First-principles data

Within r²SCAN + SOC, cubic CoZr6Cl15 [Im-3m, #229] is found to have a VB split-off energy of 0.004 eV, an energy separation of the spin-split valence bands of 0.00 meV, a coefficient α of the SOC-induced valence-band spin splitting of 0.00 eV Å, a conduction-band split-off energy of 0.018 eV and a conduction-band spin splitting of 0.00 meV. Within r2SCAN meta-GGA, orthorhombic ZrNi2Ir [Pmmn, #59] is found to have a mean Bader atomic volume of zirconium of 12.0 Å³, a mean Bader atomic volume of nickel of 12.2 Å³ and a mean Bader atomic volume of iridium of 19.5 Å³. Within r2SCAN meta-GGA, hexagonal Ba2Sr3Al5Ge [P-6m2, #187] is found to have a modulus of elasticity in shear of 22.2 GPa, a modulus of elasticity in tension of 55.4 GPa, a Poisson's ratio (μ) of 0.25, a density of 3.84 g/cm^3, an inverse volume compressibility of 36.5 GPa and a universal anisotropic index of 0.03. HfZrCoAs [P21/m] was studied in r2SCAN meta-GGA, where its bulk modulus B0 equals 144 GPa. rhombohedral RbLuSe2 [R-3m, #166] was studied in r²SCAN+rVV10, where its single-crystal elastic constant C11 equals 84.2 GPa, its single-crystal elastic constant C12 equals 21.9 GPa, its single-crystal elastic constant C13 equals 25.4 GPa, its single-crystal elastic constant C33 equals 79.4 GPa, its single-crystal elastic constant C44 equals 29.2 GPa and its single-crystal elastic constant C14 equals 11.5 GPa. PrRhC2 [Amm2] was studied in r2SCAN meta-GGA, where its average net Bader charge per Pr atom equals 1.80 e, its average net Bader charge per Rh atom equals -0.23 e and its average net Bader charge per C atom equals -0.79 e. Ca2CoZrO6 [P21/c] was studied in r²SCAN+U, where its ΔEf equals -2.77 eV atom⁻¹. Within r2SCAN meta-GGA, tetragonal Co4Ni15Ge [P4/mmm, #123] is found to have a Co 3d projected DOS at the Fermi level (states/eV per Co atom) of 1.72, a Ni 3d projected DOS at the Fermi level (states/eV per Ni atom) of 0.77, a Ge 4s projected DOS at the Fermi level (states/eV per Ge atom) of 0.035 and a Ge 4p projected DOS at the Fermi level (states/eV per Ge atom) of 0.18.